First-principles data

the junction between CdSe<sub>0.5625</sub>S<sub>0.4375</sub> and Cd<sub>0.125</sub>Mg<sub>0.875</sub>S<sub>0.25</sub>Te<sub>0.75</sub>, (001) orientation, at the in-plane lattice constant of GaSb was studied in HSE06 with spin–orbit coupling (remark: the hole barrier from the first layer into the second missed its lab check), where its valence band lineup (CdSe0.5625S0.4375 measured from Cd0.125Mg0.875S0.25Te0.75) equals -0.316 eV.